First-principles data

Crystal & Space group & Functional & Result \\
\hline
trigonal W$_{3}$SnS$_{7}$Se & P3m1 & r2SCAN+D3(BJ) & density of states within about 0.4 eV of the Fermi energy 0.048 states/eV per atom \\
monoclinic Al$_{2}$ZrN$_{2}$ & C2/m & r2SCAN+D3(BJ) & density of states within about 0.4 eV of the Fermi energy 0.239 states/eV per atom \\
NiIn & P63/mmc & LDA & density of states within about 0.4 eV of the Fermi energy 0.584 states/eV per atom \\
Pt8Ni2ZnHg & I4/mmm & vdW-DF2 & density of states within about 0.4 eV of the Fermi energy 1.082 states/eV per atom; spin polarization P close to the Fermi level -21.16 %; largest on-site spin moment 0.845 μB \\
orthorhombic Ir$_{3}$WO$_{8}$ & Immm & r2SCAN & density of states within about 0.4 eV of the Fermi energy 0.349 states/eV per atom; spin polarization P close to the Fermi level 24.05 %; frequency of the highest optical mode at Γ in the computed cell 772.7 cm^-1; largest on-site spin moment 0.358 μB \\
monoclinic SnCSi$_{6}$ & Cm & TPSS & density of states within about 0.4 eV of the Fermi energy 0.153 states/eV per atom \\
tetragonal HfSi$_{5}$Mo$_{2}$Ru$_{4}$ & I4/mmm & r2SCAN & density of states within about 0.4 eV of the Fermi energy 0.481 states/eV per atom \\
tetragonal Ti$_{5}$S$_{4}$ & I4/m & optB86b-vdW+SOC & density of states within about 0.4 eV of the Fermi energy 0.768 states/eV per atom \\